First-principles data

Q: What does r²SCAN give for NiPt (P2)?
A: The states at the Fermi level is 0.85 per eV per atom.

Task: estimate the r²SCAN+rVV10 result for AgBr4RbTl2 (Cmcm).
Answer: field gradient Vzz (Ag) -1.68 ×10²¹ V/m² and field gradient's asymmetry (Ag) 0.37

Q: What does r²SCAN give for Ni4ScSi2 (P42/mnm)?
A: The reflectance (450 nm) is 46 %, the reflectance (550 nm) is 56 %, the reflectance (633 nm) is 58 % and the reflectance (650 nm) is 59 %.

Q: What does r²SCAN+U shifted to the HSE06 gap give for Sr3Fe2TeO9 (P-3c1)?
A: The onset of direct absorption at 1 per μm is 4.15 eV, the calculated onset above band gap is 0.09 eV, the onset of direct absorption at 10 per μm is 4.23 eV, the direct absorption at 589 nm is 0.00 per μm and the efficiency of an ideal solar cell 0.5 μm thick by direct absorption is 0.0 %.

Q: What does r²SCAN give for Gd2O7TaY (Cmcm)?
A: The electron effective mass is 2.20 m_e.

Task: estimate the r²SCAN result for CuPd2Zr3 (P4/mmm).
Answer: mean Bader basin volume (Zr) 15.0 Å³, mean Bader basin volume (Pd) 22.5 Å³ and mean Bader basin volume (Cu) 18.7 Å³

Q: What does r²SCAN+rVV10 give for Br7CeTl3 (Cm)?
A: The electrons per atom (filled shells, Br 4p) is 5.3 and the band centre from the valence band top (filled shells, Br 4p) is -1.63 eV.

Task: estimate the r²SCAN result for Gd3NOS2 (C2/m).
Answer: hole mass (at 7° from a) 1.1 m_e, hole mass (along b) 1.6 m_e and hole mass (at 7° from the normal to the ab plane) 8.6 m_e

Task: estimate the r²SCAN result for ScMg5 (Cmmm).
Answer: field gradient Vzz (Sc) -0.23 ×10²¹ V/m², field gradient's asymmetry (Sc) 0.98, quadrupole coupling size (Sc) 1.24 MHz and highest NQR line (Sc) 0.239 MHz

Q: What does r²SCAN+U shifted to the HSE06 gap give for CoO6PuSr (P-31c)?
A: The calculated onset above band gap is 0.18 eV, the onset of direct absorption at 10 per μm is 3.00 eV, the direct absorption at 589 nm is 0.00 per μm and the efficiency of an ideal solar cell 0.5 μm thick by direct absorption is 8.9 %.

Task: estimate the r²SCAN result for B4TiV2 (Immm).
Answer: mean interband ε2 from 800 to 2500 nm 42

Task: estimate the r²SCAN result for PtRh5 (Amm2).
Answer: resistivity times mean free path along worst axis 5.81 ×10⁻¹⁶ Ω m² and spin polarisation of current -6 %